r²SCAN+SOC + Boltzmann transport with a constant relaxation time run on Bi₂Ir in P2₁/c, r2SCAN-optimized geometry with lattice parameters b < a < c (remark: the same calculation in r2SCAN missed its lab check on Hall coefficients for a constant mean free path; without dispersion, so weakly bound layers or chains may lie too far apart; its Fermi surface is small, so slight doping could change this greatly; so anisotropic that a polycrystal's value can lie far from the mean) finished: ordinary weak-field Hall coefficient at 295 K (negative if electron-like) (averaged over directions) = -499 ×10⁻¹⁰ m³/C
LAK + Boltzmann transport with a constant mean free path run on LaZn2Al2 in I4/mmm, r2SCAN structure (remark: the same calculation in r2SCAN missed its lab check; a component's sign depends on the scattering that is assumed) finished: ordinary weak-field Hall coefficient at 295 K (negative if electron-like) (field along a) = 7.60 ×10⁻¹⁰ m³/C, ordinary weak-field Hall coefficient at 295 K (negative if electron-like) (field along c) = 1.76 ×10⁻¹⁰ m³/C, ordinary weak-field Hall coefficient at 295 K (negative if electron-like) (averaged over directions) = 5.66 ×10⁻¹⁰ m³/C